Calculated properties

With optB88-vdW//rev-vdW-DF2, we obtain for the reaction SiHCl3* → SiHCl2* + Cl* on Si-terminated CoSi2(111) precovered with 4.0 (Cp) per nm² (1.49 nm² cell) (remark: the same calculation in rev-vdW-DF2 missed its lab check on clean surfaces' barriers; the layer has a lower arrangement that the search missed; the barrier may be too low, as DFT didn't follow the whole path) an Ea from the adsorbed reactant of 1.86 eV and a transition-state energy relative to the gas-phase reactant of 1.26 eV.

With RPBE//rev-vdW-DF2, we obtain for the dissociation of adsorbed Al(CH3) into adsorbed Al and CH3 on the Pt(111) surface (remark: a much lower path may exist) an Ea from the adsorbed reactant of 1.48 eV.

Calculations on the reaction BH2Cl* → BH2* + Cl* on Rh(100) with RPBE//rev-vdW-DF2 yield an Ea from the adsorbed reactant of 0.03 eV and a transition-state energy relative to the gas-phase reactant of -1.26 eV.

Calculations on the reaction Ta(N(CH3)2)4(NH3)* → Ta(HN(CH3)2)(N(CH3)2)3(NH2)* on N-terminated ε-TaN(10-11) with RPBE//rev-vdW-DF2 (remark: a reactant or product has no intact minimum; further bonds break past the saddle) yield an Ea from the adsorbed reactant of 0.82 eV.

With RPBE//rev-vdW-DF2, we obtain for the reaction Ir(CH2CHCHCH2)(Cp)* → Ir(cyclo[CCHCHCHCH])(CH2CHCHCH2)* + H* on Ir(111) precovered with 5.6 CO per nm² (slab area 1.61 × 10⁻¹⁴ cm² per cell) (remark: the barrier may be too low, as DFT didn't follow the whole path; the reactant is unbound in this method, so this means little) an Ea from the adsorbed reactant of 0.58 eV.

With rev-vdW-DF2, we obtain for the reaction Ru(acac)2(CO)2* → Ru(CH3C(O)CC(CH3)O)(acac)(CO)2* + H* on Al-terminated RuAl(100) precovered with 2.5 CH3 per nm² (1.61 nm² cell, acac: acetylacetonate) (remark: this method missed its lab check on clean surfaces' barriers; the barrier may be far too high, as the path may not begin at the reactant's lowest pose) an Ea from the adsorbed reactant of 1.46 eV.

Calculations on the reaction Me-amd* → CH3CNCH3* + CH3N* on Al/Cu-terminated θ-CuAl2(101) (Me-amd: N,N'-dimethylacetamidinate) with r²SCAN+rVV10//rev-vdW-DF2 (remark: the same calculation in rev-vdW-DF2 missed its lab check) yield an Ea from the adsorbed reactant of 1.15 eV.

With RPBE//rev-vdW-DF2, we obtain for the reaction Ni(iPr-dad)2* → Ni(iPr-dad)* + iPr-dad* on Al-terminated Ni2Al3(10-11) (iPr-dad: 1,4-diisopropyl-1,4-diazabutadiene) (remark: the path may rise further; only an estimate, as no saddle converged) an Ea from the adsorbed reactant of 0.54 eV and a transition-state energy relative to the gas-phase reactant of 0.45 eV.